r2SCAN gives Pd6 Ta1 V1 (No. 123) a mean Ta Bader volume of 12.8 Å^3, a mean V Bader volume of 10.7 Å^3 and a mean Pd Bader volume of 16.1 Å^3.

r2SCAN predicts that Co1 Pt5 (No. 65) has a mean Co Bader volume of 9.7 Å^3 and a mean Pt Bader volume of 15.8 Å^3.

r2SCAN gives CeMgPd5P2 (P4/mmm) a mean Ce Bader volume of 18.5 Å^3, a mean Mg Bader volume of 5.7 Å^3, a mean Pd Bader volume of 18.2 Å^3 and a mean P Bader volume of 15.5 Å^3.

r2SCAN predicts that Co1 Pd1 Te6 (No. 2) has a mean Co Bader volume of 12.3 Å^3, a mean Pd Bader volume of 18.8 Å^3 and a mean Te Bader volume of 29.3 Å^3.

r2SCAN gives Ni1 Pd14 Zn1 (No. 38) a mean Ni Bader volume of 11.4 Å^3, a mean Pd Bader volume of 15.2 Å^3 and a mean Zn Bader volume of 11.1 Å^3.

r²SCAN+rVV10 predicts that Cs2IrBrCl5 (I4mm) has a mean Cs Bader volume of 34.8 Å^3, a mean Ir Bader volume of 14.3 Å^3, a mean Br Bader volume of 33.0 Å^3 and a mean Cl Bader volume of 29.3 Å^3.

r2SCAN gives Ce1 In1 O1 Se2 (No. 129) a mean Ce Bader volume of 18.3 Å^3, a mean In Bader volume of 17.8 Å^3, a mean O Bader volume of 12.2 Å^3 and a mean Se Bader volume of 30.8 Å^3.

r2SCAN predicts that Au6 Ni1 Pd12 (No. 148) has a mean Ni Bader volume of 11.5 Å^3, a mean Pd Bader volume of 15.2 Å^3 and a mean Au Bader volume of 17.1 Å^3.

r2SCAN gives Zr2CoPt9 (P4/mmm) a mean Zr Bader volume of 11.3 Å^3, a mean Co Bader volume of 10.2 Å^3 and a mean Pt Bader volume of 17.3 Å^3.

r²SCAN+rVV10 predicts that Ba2Ni2Zn (C2/m) has a mean Ba Bader volume of 44.4 Å^3, a mean Ni Bader volume of 17.7 Å^3 and a mean Zn Bader volume of 17.8 Å^3.

r²SCAN+U gives NaMoO2 (P2/c) a mean Na Bader volume of 7.7 Å^3, a mean Mo Bader volume of 12.5 Å^3 and a mean O Bader volume of 13.3 Å^3.

r²SCAN+rVV10 gives Pu2 Se6 Tl2 U1 (No. 12) a mean Tl Bader volume of 32.5 Å^3, a mean U Bader volume of 21.0 Å^3, a mean Pu Bader volume of 21.7 Å^3 and a mean Se Bader volume of 35.6 Å^3.

r2SCAN predicts that V3PtC (R-3m) has a mean V Bader volume of 9.4 Å^3, a mean Pt Bader volume of 23.6 Å^3 and a mean C Bader volume of 10.5 Å^3.

r²SCAN+U predicts that Ag1 La7 Mn8 O23 (No. 6) has a mean Ag Bader volume of 19.1 Å^3, a mean La Bader volume of 17.5 Å^3, a mean Mn Bader volume of 8.0 Å^3 and a mean O Bader volume of 11.9 Å^3.

r2SCAN predicts that Ni1 Pd2 (No. 62) has a mean Ni Bader volume of 10.9 Å^3 and a mean Pd Bader volume of 15.2 Å^3.

r²SCAN+U gives Fe3(AsO4)2(O2)4 (P-1) a mean Fe Bader volume of 8.3 Å^3, a mean As Bader volume of 7.6 Å^3 and a mean O Bader volume of 13.5 Å^3.